Formula & System & Functional & Remark & Energetic span of the reaction path, desorption included (largest rise from any state to a later one) [eV] \\
\hline
Si(001)-(2×1):H at an in-plane strain of +3.0% & reaction H* + H* → H2(g) (recombinative desorption; both atoms leave one Si atom) with both atoms from the first of two neighbouring top atoms that aren't dimerised (SiH-H and SiH-H), surface cell area 2.51 nm² & HSE06-D3(BJ)//r2SCAN+rVV10 & r2SCAN+rVV10 missed its lab check on barriers; includes a rearrangement after desorption; the saddle may be that of another motion & 2.00 \\
α-cristobalite SiO2(101) with 4.9 single silanols per nm² & reaction O-H* + Mo(NtBu)2(NMe2)2 → O-Mo(NtBu)2(NMe2)* + HNMe2 (first ligand exchange), 1.63 nm² cell & ωB97M-V//r2SCAN+rVV10 & r2SCAN+rVV10 missed its lab check on barriers; no saddle was found; the barrier from the intact adsorbed state is unknown & 0.55 \\